Computed values

O at a vacancy of Ru near Ru on Al's site in Al3 Ru2 (#139) (replacing one 2a Al atom) was studied in RPBE (remark: not checked against measurements), where its formation energy referenced to interstitial O beside a vacancy on the 2an Al site equals -1.37 eV.
Within G0W0@ωB97X-D3(BJ)//ωB97X-D3(BJ), gaseous TiMeCl (name: chloro(methyl)titanium) (remark: not checked against measurements) is found to have an ionization energy of occupied level 7, counted from the highest, degenerate levels grouped of 12.2 eV, an ionization energy of occupied level 8, counted from the highest, degenerate levels grouped of 12.3 eV, an ionization energy of occupied level 9, counted from the highest, degenerate levels grouped of 13.7 eV, an ionization energy of occupied level 10, counted from the highest, degenerate levels grouped of 21.5 eV and an ionization energy of occupied level 11, counted from the highest, degenerate levels grouped of 23.7 eV.
The band of the bend of OH bonded to two Al (the 2nd highest in wavenumber of 4 such; 2 modes per cell) at the reacting site after the step O-H* + MoF6 → O-MoF5* + HF on hydroxylated α-Al2O3(0001), with 15.3 bridging OH per nm² (1.4 nm² cell) was studied in rev-vdW-DF2 (remark: such values missed their lab check in r2SCAN+rVV10; the product may have lower forms), where its harmonic freq. (intensity-weighted avg.) equals 836 1/cm.
The Mg–N complex (Mg_Zn–N_O) in indium gallium zinc oxide (#10) (ordered cation arrangement, at the O site with 2 Ga and 2 Zn nearest neighbours, mean distance 2.03 Å, net magnetization 1 μB in charge state +2 and 0 μB in charge state +1, metastable structure in charge state +2) was studied in DD-r2SCAN (remark: one charge is never the lowest (negative U); the pair isn't bound at some charges), where its (1+/2+) CTL above the VBM equals 1.65 eV and its (1+/2+) CTL below the CBM equals 2.44 eV.
an extra S atom in amorphous Ti35Si22N43 (in one cell, at the highest saddle of the easiest endless path, with nearby atoms N 1.95, Ti 2.35, Ti 2.46, Ti 2.48, Ti 2.50, Ti 2.93 Å away) was studied in r²SCAN (remark: a learned potential made the glass; no mode is imaginary here, as the unstable one also moves the host), where its wavenumber of the lowest of three localised sulfur modes in a rigid host equals 128 1/cm, its frozen-host S vibrational frequency ν2 (second of three in ascending order) equals 231 1/cm and its vibrational frequency ν_max of S (highest of 3 modes, fixed host) equals 340 1/cm.
One impact of a neutral 25 eV He atom on bare W(100) (incident along the normal, on a line that passes 0.81 Å from W at the top and 1.67 Å from W 1.5 Å below the top, slab at 0 K) was studied in RPBE on r2SCAN geometries (remark: not checked against measurements; one trajectory, not a mean; too near zero to tell its sign), where its lasting change in total energy on going from the undisturbed target and free incident particle to the relaxed target plus any departed particles at rest equals -0.10 eV.
Within r2SCAN+rVV10, SiH2I2 adsorbed on the clean Ta(110) surface (coverage 0.81 per nm², reacted: split into SiH (on Ta), H (on Ta) and 2 × I (on Ta), 1 Si-H and 2 I-Si bonds opened) is found to have a shortest I-Ta bond length between adsorbate and surface of 2.84 Å, a shortest Si-Ta bond length between adsorbate and surface of 2.50 Å and a shortest H-Ta bond length between adsorbate and surface of 1.99 Å.
Within GGA-PBEsol, diffusion of the interstitial N along the coincidence interface of Si-terminated NiSi2(111) with Si-terminated 3C-SiC(111) (surface cell ratio 9:13, misorientation 13.9°, ε1 = 2.9% and ε2 = 2.9% in SiC) (remark: the same calculation in r2SCAN missed its lab check; an idealized interface) is found to have a migration energy barrier in the [-101] direction of 1.72 eV, a migration energy barrier in the [1-21] direction of 1.72 eV, a migration barrier along the easiest direction, referenced to bulk of 1.36 eV and a migration barrier in the easiest direction minus the bulk's, plus the segregation energy of -0.36 eV.
V_Si near the interface of HfO2/SiO2 on Si(110) (4.4 Å into the Si from interface 4, the lower (110) face of Si against SiO2, at a site bonded to 4 Si) was studied in HSE (remark: one site in one model), where its net spin magnetic moment in charge state -2 equals 0.00 μB and its shortest Si-Si distance across the vacancy in charge state -2 equals 2.65 Å.
The reaction Ti(NMe2)4 → Ti(NMe2)3* + NMe2* (dissociative adsorption) on bare Cu(110) (1.08 nm² cell) was studied in r2SCAN+rVV10 (remark: a structure isn't fully relaxed; crowded by its periodic images), where its ΔZPE‡ (transition state minus adsorbed state) equals -0.03 eV and its ZPE correction to the transition state energy, referenced to the separated reactants equals -0.03 eV.
*Al(C2H5)2Cl → *Al(C2H5)2 + *Cl on NiAl(100) (Al-terminated) was studied in rev-vdW-DF2 (remark: this method puts whole depositions too far uphill), where its reaction energy E_rxn, non-interacting separate adsorbates equals -0.26 eV.
Within LAK on r2SCAN geometries, heavily doped InSb (F-43m) with 3.12% substitution of In by Si ([Si] = 4.5×10²⁰ cm⁻³) (periodically repeated neutral impurity, at the pure host's r2SCAN+rVV10 lattice constants, SOC not included) (remark: the same calculation in HSE06 missed its lab check; the sampled k-points may miss some valleys) is found to have an optical band gap widening (undoped host, same electron concentration, jellium background) of 0.930 eV, an electron optical mass in the jellium-doped pure host at equal carrier density of 0.185 m_e and a bare plasma frequency ωp of the dopant-free host with equally many electrons in jellium of 1.83 eV.
gaseous GaHMe2 (name: hydridodimethylgallium) was studied in G0W0@ωB97X-D3(BJ)//ωB97X-D3(BJ), where its ionization energy of occupied level 1, counted from the highest, degenerate levels grouped equals 10.1 eV.
Within PBEsol on HSE06 geometries, the Mn–F complex (Mn_Ga–F_i) in α-gallium mononitride (charge +1, spin 1, about Cs symmetry, nucleus: Mn with 1 F at 1.85 Å and 4 N at 1.87 to 1.91 Å, part of the defect and with the most spin) (remark: not checked against measurements; may be spin-contaminated) is found to have a nuclear quadrupole coupling constant of ⁵⁵Mn of -60.3 MHz.
Within ωB97M-V/SMD//B3LYP-D4 with no outer waters, Hf(C4H3O6)(H2O)5⁺ (aq) (dodecahedral, singlet, ligand bound by 1 alcohol O and 2 carboxyl O, protonated at alcohol O; ligand, in any protonation state: L-tartrate) is found to have a Wiberg bond order from Hf to the ligand's alcohol O of 0.79, a smallest Wiberg bond index for carboxy O atoms bound to Hf of 0.48, a largest hafnium–carboxyl oxygen Wiberg bond order of 0.50, a min. Hf–O(aqua) Wiberg bond order (WBO) of 0.32 and a max. WBI(Hf–OH2) of 0.37.
Within HSE06 on r2SCAN geometries, AlN (P63mc) with Y on 2.78% of the Al sites (1.3×10²¹ cm⁻³) (periodic array of neutral dopants, at the undoped r2SCAN lattice, no spin-orbit coupling) (remark: not checked against measurements) is found to have an average position of the lowest Y d state in the conduction band above E_VBM of 6.47 eV, a bottom of the lowest Y d level in the conduction band, above the valence band edge of 6.14 eV, an upper edge of the lowest Y d-derived band in the conduction band, above the VBM of 6.63 eV, a percent occupancy of the lowest Y d resonant level in the conduction band of 0.0 % and an yttrium share of the lowest Y d band in the conduction band of 43 %.